compound  symmetry  case  functional  calculated band gap [eV]
Ti3S4Te2  P-3m1, #164  on the lattice of Hf3S4Te2  MS-PBEl  0.00